DFT results

Calculations on the dissociation of an isolated NbO2 molecule into NbO and O⁻ upon capture of a free electron with r2SCAN-D4//ωB97X-D3(BJ) (remark: not checked against measurements) yield a 0 K thermochemical limit for the reaction of 5.15 eV.
Calculations on the gas-phase dissociative ionization e⁻ + GeMe3(OAc) → GeMe3⁺ + OAc + 2 e⁻ with ωB97M-V//ωB97X-D3(BJ) (remark: not checked against measurements) yield a 0 K thermochemical limit for the reaction of 10.74 eV.
With ωB97M-V//ωB97X-D3(BJ), we obtain for the polar dissociation of an isolated Al(CF3)Cl molecule to Al(CF3)⁺ and Cl⁻ by electron impact (remark: not checked against measurements) a 0 K thermochemical limit for the reaction of 8.31 eV.
With PBE0-D3(BJ)//ωB97X-D3(BJ), we obtain for electron-impact polar dissociation of NI gas to I⁻ + N⁺ (remark: not checked against measurements) a 0 K thermochemical limit for the reaction of 13.56 eV.
With ωB97M-V//ωB97X-D3(BJ), we obtain for the gas-phase dissociative ionization e⁻ + ReOF → ReO + F⁺ + 2 e⁻ (remark: not checked against measurements; a ground state's spin is unsure; lacks the spin-orbit correction) a 0 K thermochemical limit for the reaction of 23.33 eV.
Calculations on the polar dissociation of an isolated SeOF4 molecule to SeOF3⁺ and F⁻ by electron impact with PBE0-D3(BJ)//ωB97X-D3(BJ) (remark: not checked against measurements) yield a 0 K thermochemical limit for the reaction of 10.02 eV.
With ωB97M-V//ωB97X-D3(BJ), we obtain for the dissociation of an isolated NbCl5(OH2) molecule into NbCl4(OH2) and Cl⁻ upon capture of a free electron (remark: not checked against measurements) a 0 K thermochemical limit for the reaction of -0.87 eV.
With PBE0-D3(BJ)//ωB97X-D3(BJ), we obtain for the WF⁻ + F dissociation channel of electron attachment to an isolated WF2 molecule (remark: not checked against measurements; a ground state's spin is unsure) a 0 K thermochemical limit for the reaction of 4.98 eV.
Calculations on the gas-phase dissociative ionization e⁻ + Et2O → CH3CH2OCH2CH2⁺ (rearranged) + H + 2 e⁻ (parent molecule: diethyl ether) with ωB97M-V//ωB97X-D3(BJ) yield a 0 K thermochemical limit for the reaction of 10.05 eV.
Calculations on the gas-phase dissociative ionization e⁻ + WF5(OiPr) → WF5⁺ + OiPr + 2 e⁻ with B2GP-PLYP-D3(BJ)//ωB97X-D3(BJ) (remark: not checked against measurements) yield a 0 K thermochemical limit for the reaction of 13.25 eV.
With ωB97M-V//ωB97X-D3(BJ), we obtain for GeBr(g) + e⁻ → Ge(g) + Br⁻(g) (remark: not checked against measurements; an atom's spin-orbit lowering may be too small) a 0 K thermochemical limit for the reaction of 0.20 eV.
Calculations on the dissociation of an isolated TaF2(NH2) molecule into TaF(NH2) and F⁻ upon capture of a free electron with r2SCAN-D4//ωB97X-D3(BJ) (remark: not checked against measurements; a ground state's spin is unsure) yield a 0 K thermochemical limit for the reaction of 3.22 eV.
Calculations on the gas-phase dissociative electron attachment e⁻ + Zn(NMe2) → Zn + NMe2⁻ with ωB97M-V//ωB97X-D3(BJ) (remark: not checked against measurements) yield a 0 K thermochemical limit for the reaction of -0.14 eV.
With PBE0-D3(BJ)//ωB97X-D3(BJ), we obtain for the gas-phase dissociative electron attachment e⁻ + MoMeF4 → MoMeF3⁻ + F (remark: not checked against measurements) a 0 K thermochemical limit for the reaction of 2.76 eV.
With PBE0-D3(BJ)//ωB97X-D3(BJ), we obtain for the gas-phase dissociative ionization e⁻ + Ti(NEt2) → Ti⁺ + NEt2 + 2 e⁻ (remark: not checked against measurements; a ground state's spin is unsure) a 0 K thermochemical limit for the reaction of 9.50 eV.
Calculations on the SiF(NH2)⁻ + F dissociation channel of electron attachment to an isolated SiF2(NH2) molecule with PBE0-D3(BJ)//ωB97X-D3(BJ) (remark: not checked against measurements) yield a 0 K thermochemical limit for the reaction of 4.72 eV.
Calculations on the gas-phase dissociative ionization e⁻ + RuCpH(CO) → RuCp(CO)⁺ + H + 2 e⁻ with B2GP-PLYP-D3(BJ)//ωB97X-D3(BJ) (remark: not checked against measurements) yield a 0 K thermochemical limit for the reaction of 9.39 eV.
Calculations on the gas-phase dissociative ionization e⁻ + Ta(NEt)F3 → Ta(NEt)F2⁺ + F + 2 e⁻ with r2SCAN-D4//ωB97X-D3(BJ) (remark: not checked against measurements) yield a 0 K thermochemical limit for the reaction of 14.41 eV.
With B2GP-PLYP-D3(BJ)//ωB97X-D3(BJ), we obtain for the gas-phase dissociative ionization e⁻ + SiFClI → SiFCl + I⁺ + 2 e⁻ (remark: not checked against measurements) a 0 K thermochemical limit for the reaction of 11.60 eV.
With PBE0-D3(BJ)//ωB97X-D3(BJ), we obtain for dissociative electron attachment to gas-phase SiF3(OSiH3) producing SiF3⁻ and SiH3O (remark: not checked against measurements) a 0 K thermochemical limit for the reaction of 3.61 eV.
With PBE0-D3(BJ)//ωB97X-D3(BJ), we obtain for the gas-phase ion-pair formation e⁻ + Mo(C2H4)(CO) → Mo(CO)⁻ + C2H4⁺ + e⁻ (remark: not checked against measurements; a ground state's spin is unsure) a 0 K thermochemical limit for the reaction of 11.13 eV.
With ωB97M-V//ωB97X-D3(BJ), we obtain for the gas-phase ion-pair formation e⁻ + RuS2 → RuS⁺ + S⁻ + e⁻ (remark: not checked against measurements; unsure, as CCSD(T) disagrees; a ground state's spin is unsure) a 0 K thermochemical limit for the reaction of 9.62 eV.
With B2GP-PLYP-D3(BJ)//ωB97X-D3(BJ), we obtain for dissociative electron attachment to gas-phase Si(CF3)4 producing Si(CF3)3⁻ and CF3 (remark: not checked against measurements) a 0 K thermochemical limit for the reaction of -0.10 eV.
With CCSD(T)//ωB97X-D3(BJ), we obtain for the reaction Zn(GeH3)Cl(g) + e⁻ → Zn(GeH3)⁺(g) + Cl(g) + 2e⁻ (remark: not checked against measurements) a 0 K thermochemical limit for the reaction of 11.44 eV.
With PBE0-D3(BJ)//ωB97X-D3(BJ), we obtain for the electron-impact fragmentation of BH2(PH3) gas into the anion BH2⁻ and the cation PH3⁺ (remark: not checked against measurements; a ground state's spin is unsure) a 0 K thermochemical limit for the reaction of 11.03 eV.
Calculations on the gas-phase ion-pair formation e⁻ + RhCp(CO)(NCMe) → RhCp(CO)⁻ + MeCN⁺ + e⁻ (NCMe: acetonitrile) with ωB97M-V//ωB97X-D3(BJ) (remark: not checked against measurements) yield a 0 K thermochemical limit for the reaction of 11.67 eV.
Calculations on the gas-phase dissociative electron attachment e⁻ + YCl2(NEtMe) → YCl2⁻ + NEtMe with r2SCAN-D4//ωB97X-D3(BJ) (remark: not checked against measurements) yield a 0 K thermochemical limit for the reaction of 2.41 eV.
Calculations on the gas-phase dissociative ionization e⁻ + MgH(OMe) → MgH⁺ + OCH3 + 2 e⁻ with B2GP-PLYP-D3(BJ)//ωB97X-D3(BJ) (remark: not checked against measurements) yield a 0 K thermochemical limit for the reaction of 11.14 eV.
Calculations on the polar dissociation of an isolated BF3(OH2) molecule to BF2(OH2)⁺ and F⁻ by electron impact with PBE0-D3(BJ)//ωB97X-D3(BJ) (remark: not checked against measurements) yield a 0 K thermochemical limit for the reaction of 9.75 eV.
With ωB97M-V//ωB97X-D3(BJ), we obtain for the gas-phase ion-pair formation e⁻ + SiMe3I → SiMe2I⁺ + CH3⁻ + e⁻ (remark: not checked against measurements) a 0 K thermochemical limit for the reaction of 10.43 eV.
With ωB97M-V//ωB97X-D3(BJ), we obtain for the RuH⁻ + O dissociation channel of electron attachment to an isolated Ru(O)H molecule (remark: not checked against measurements; spin-contaminated) a 0 K thermochemical limit for the reaction of 4.04 eV.
With PBE0-D3(BJ)//ωB97X-D3(BJ), we obtain for the gas-phase dissociative ionization e⁻ + nBuSH → nPr + CH2SH⁺ + 2 e⁻ (parent molecule: 1-butanethiol) (remark: not checked against measurements) a 0 K thermochemical limit for the reaction of 11.04 eV.